alpha-Al2O3 (R-3c), interstitial Co, charge +2, spin 3/2, about Ci symmetry, nucleus: O with 4 Al at 1.90 to 2.08 Å and 1 Co at 1.99 Å, 1.99 Å from the atom with the most spin, mean of 4 alike by r2SCAN on HSE06 geometries (remark: in a test radical the isotropic part was over 25% off the all-electron value) -> Fermi contact hyperfine coupling a_iso of ¹⁷O -16.1 MHz, anisotropic ¹⁷O hyperfine coupling constant b (A∥ = a + 2b) -4.25 MHz
Si-C bond breaking by F⁻ in the water-solvated Si(CH3)(OH)2-CH3 cluster model of a low-dielectric-constant organosilicate, with 3 extra explicit water molecules and 1 M etchant, via an associative route by B3LYP-D4/C-PCM (remark: this method missed its lab check) -> free energy rise between the two structures that determine the ωB97M-V barrier (25 °C) 191.4 kJ mol⁻¹
substitutional phosphorus impurity at the Σ5 (310)[001] symmetric tilt grain boundary in face-centered cubic copper, boundary area 0.20 nm² per phosphorus atom, laterally clamped tension normal to the boundary at 0 K, bicrystal with 40 sites, least width 3.6 Å, boundary spacing 12 Å, clean bicrystal length as gauge length, tension counted positive by DFT-r2SCAN -> normal traction at 12% strain 9.6 GPa, normal traction at 18% strain 9.5 GPa
clean wz-ZnO(10-10) surface, surface Zn atom (bonded to H and 2 O; 0.3 Å above the adsorbate-free surface's top heavy atom) beside reacted Si2H6 (split into H4Si2 (on O and Zn) and 2 × H (on Zn)), θ = 0.75 nm⁻² by r2SCAN+rVV10 (remark: other products may be lower) -> internuclear distance of the zinc-hydrogen bond 1.53 angstrom, shortest Zn–O bond 1.98 angstrom, longest Zn–O bond length 1.99 angstrom
hexagonal NbSi2 (niobium disilicide) (P6_222, hexagonal), rhenium diffusing by the vacancy mechanism, substitutional on the Nb site, paired with V_Nb by DFT-r2SCAN -> q_Bader(Re) at the transition state -1.00 e, local magnetic moment on Re in the transition state 0 μ_B, relaxation volume at the saddle point 0.3 Å³, shortest Re-Si interatomic distance at the saddle point 2.31 angstrom
TS2 (aqueous Ge–Si cleavage by NH2O⁻, GeH(SiH3)2-SiH3 cluster model of SiGe), 3 further explicit waters, etchant at 1 mol/L, direct path with no adduct; at this point: Ge-O forms and H transfer by ωB97M-V/SMD//B3LYP-D4 -> IAO atomic charge at the Ge centre 0.47 e, q_IAO(leaving Si) 0.03 e, Wiberg bond order (WBO) of the forming germanium–oxygen bond 0.20
dimerized Ge(100) (2×1) with a single Cl chemisorbed on every dimer atom, recoil ejection of GeCl from the surface, whole-group kick to GeCl, θ = 50° from the outward normal, φ random over open azimuths, E_recoil = 10.4 eV, 3 Ge-Ge bonds to the surface, Ge 2.03 Å below the top atom, A = 1.28 nm², T = 0 K, one run by r2SCAN molecular dynamics -> largest force drawing GeCl back toward the surface 1.94 eV/Å, height gain of the GeCl at peak restoring force 0.760 angstrom, outgoing polar angle θ_out of GeCl at the point of escape 67 °, lateral KE of the ejected GeCl as it comes clear 3.19 eV, rovibrational kinetic energy of GeCl as it clears the surface 0.07 eV, Ek(slab) when the GeCl gets clear of the surface 0.80 eV
anatase cell of 24 TiO2 units in which gallium replaces 2 of the titanium atoms and 1 oxygen atom is missing, unstressed, most stable arrangement identified, Pm space group by r2SCAN+rVV10 (remark: not checked against measurements) -> minimum bond length around Ti 1.776 angstrom, maximum displacement d_max of Ti from its ideal site 0.24 angstrom, minimum bond length around Ga 1.878 angstrom
Si (elemental silicon), tin-nickel pair (Sn_Si–Ni_i), net magnetization 1 μB (q = +1), 0 μB (q = 0) by DFT-HSE06 (remark: the pair isn't bound at some charges) -> E(+/0) - E_VBM 0.16 eV, E_CBM - E(+/0) 0.98 eV
otherwise bare amorphous InGaZnO4 slab carrying 3.4 adsorbed HF per nm², removal of one surface atom as GaF3(g), 1.16 nm² supercell by HSE06//r2SCAN+rVV10 (remark: not checked against measurements; a rebuilt layer, which a real surface needn't reach; an upper bound; one patch of a glass that a learned potential made) -> ΔE_rem (minimum over sites found, any ligands supplied by the surface) 5.82 eV
Zn2SnO4 (P4122) with Si on 6.25% of the Zn sites (1.5×10²¹ cm⁻³), periodic array of neutral dopants, site beside 4 O, at the undoped r2SCAN lattice, site symmetry 2, no spin-orbit coupling by DFT-r2SCAN (remark: not checked against measurements; another form is close in energy, and other methods may prefer it) -> Fermi level position above the CBM 1.877 eV
amorphous oxide of Ga and Zn in the atomic ratio 1:2, Zn atom (bonded to 4 O at 1.92 to 2.00 Å), no defects, quench #5 by DFT-r2SCAN (remark: such values missed their lab check; a learned potential made the glass) -> ⁶⁷Zn quadrupolar coupling constant C_Q -13.8 MHz, electric-field-gradient (EFG) asymmetry η 0.80